Calculated properties

Crystal; Symmetry; Case; Method; Remark; Result
NaCl-type MgO–ZnO superlattice with (001) orientation; -; 1 + 1 cation monolayers per repeat, unstressed cell, P4/mmm, pseudocubic axes (a ≤ b), single domain, 0 K, clamped (fixed strain); GGA-PBEsol; "not checked against measurements; r2SCAN+rVV10 misses the rise in permittivity seen in real (Be,Mg)O films"; "permittivity between fields of ±1 MV/cm (normal to the layers) 15.9; polarization induced by 1 MV/cm (normal to the layers) 1.32 μC/cm²; energy density stored at 1 MV/cm (normal to the layers) 0.66 J/cm³"
gallium zinc oxide (amorphous, 2 Ga per 1 Zn); -; "Zn atom (bonded to 5 O; 2.66 Å from the defect) at interstitial H (charge -1; as a hydroxyl; nearest metals Ga at 2.4 Å, Zn at 2.7 Å, Ga at 2.7 Å, Ga at 3.0 Å and Zn at 3.1 Å)"; r²SCAN; "not checked against measurements; a learned potential made the glass; metals trap two of the electrons; without the cell's charged background, about 0.2 eV higher per unit of positive charge; with the core hole its sign may differ"; "initial-state Zn 1s binding-energy shift (relative to its element's mean in the defect-free film) -0.11 eV; initial-state Zn 1s binding-energy shift (relative to the same atom without the defect) -0.01 eV"
4H-silicon carbide; P6₃mc, No. 186; complex of beryllium incorporated on the silicon sublattice and interstitial hydrogen, 4H polytype, charge 0, spin 1/2, on the quasi-cubic site of Si, about C1 symmetry, nucleus: Si with 4 C at 1.86 to 1.90 Å, 1.86 Å from the atom with the most spin; HSE; -; "net spin on the atom (in its Voronoi cell) -0.001 electrons; net s spin on the atom (in its PAW sphere) -0.002 electrons; net p spin on the atom (in its PAW sphere) -0.005 electrons; net d spin on the atom (in its PAW sphere) 0.006 electrons"
chlorinated (1̄11) facet of m-HfO₂ carrying 9.2 Cl per square nanometre; -; ligand transfer Cl* + Zn(CH3)2 → CH3* + ZnCl(CH3), which hands CH3 to a top Hf atom (originally bonded to 4 O and 3 Cl), in-plane supercell area: 1.31 nm2; RPBE//r2SCAN+rVV10; "r2SCAN+rVV10 missed its lab check on barriers; includes the strain of a crowded layer; the product has a lower form"; overall barrier (largest rise from any state to a later one, desorption included) 1.69 eV
AlHCl₂* → AlHCl* + Cl* on the Al-terminated Ni₂Al₃(101̄1) surface; -; -; r2SCAN+rVV10//rev-vdW-DF2; the same calculation in rev-vdW-DF2 missed its lab check; "activation barrier from the adsorbed reactant 0.34 eV; energy of the transition state relative to the gas-phase reactant -2.17 eV"
molybdenum (Mo); Im3̄m, No. 229; ordered alloy with bismuth at a site fraction x = 1/16 on the molybdenum sublattice, charge-neutral Mo₁₅Bi cell with Pm-3m symmetry, uniaxial tensile loading along [100], all other stress components relaxed to zero; r²SCAN; -; "volume change (at 1% tensile strain) 0.4 %; volume change (at 2.5% tensile strain) 1.0 %; volume change (at 5% tensile strain) 2.0 %; volume change (at 7.5% tensile strain) 2.9 %; volume change (at 10% tensile strain) 3.6 %; volume change (at 12.5% tensile strain) 4.2 %"
bixbyite indium oxide; -; manganese incorporated on the indium sublattice, indium site with C2 site symmetry, charge +2, 2 unpaired electrons, no scattering by free carriers, 1e20 defects per cm³; PBEsol (partly with r2SCAN force constants) + T-matrix and Boltzmann transport; "the same calculation in r2SCAN missed its lab check on dopants that give free carriers; the defect's scattering is probably a little low; leaves out scattering by the defect's spin or reorientation"; "lattice thermal conductivity at 200 K 17.7 W/(m K); lattice thermal conductivity at 400 K 8.30 W/(m K); lattice thermal conductivity at 600 K 5.68 W/(m K)"
HfSiO4; I41/amd; La on Hf's site next to Y on Hf's site, charge 0, spin 1, about C1 symmetry, nucleus: Si with 4 O at 1.60 to 1.62 Å, 6.25 Å from the atom with the most spin; PBEsol on HSE06 geometries; the defect's images may have set the spin's place; net spin on the atom (in its Voronoi cell) -0.009 electrons
diffusion of the pair of substitutional Al and a vacancy on Ta sites along the (10-13) twin boundary in WC-type TaN; -; -; GGA-PBEsol; "not checked against measurements; not relaxed in its magnetic state"; segregation energy from the same defect in bulk TaN (negative if bound) -2.91 eV
α-quartz SiO2(10-10) with 7.6 vicinal silanols per nm²; -; "band of the O-H stretch of hydrogen-bonded OH bonded to Hf and Si (the lower in wavenumber of 2 such; one mode per cell) at the reacting site after the step O-H* + HfCl4 → O-HfCl3* + HCl, 1.3 nm² cell"; r2SCAN+rVV10; the product may have lower forms; "mean length of the stretching bonds 0.985 Å; Cartesian force constant between the bond's two atoms (along the bond) 39.1 eV/Å²; hydrogen-bond length from H to O 1.82 Å"
gallium zinc oxide (amorphous, 1 Ga per 1 Zn); -; "11 O atoms (those within 4 Å of the defect) at interstitial H (charge -1; as H on metal; nearest metals Zn at 1.6 Å, Ga at 1.8 Å, Zn at 2.4 Å, Ga at 3.0 Å and Zn at 3.1 Å)"; r²SCAN; "not checked against measurements; a learned potential made the glass; usually not the lowest form at this charge; without the cell's charged background, about 0.2 eV higher per unit of positive charge"; mean initial-state O 1s binding-energy shift (relative to the same atoms without the defect) -0.27 eV
Pd impurity at the Sigma 11 (113) symmetric tilt boundary about [11̄0] in fcc Rh; -; A = 0.84 nm² per solute; GGA-PBEsol; the same calculation in r2SCAN missed its lab check; segregation energy from a substitutional site in bulk Rh (negative if bound) (most stable site) -0.16 eV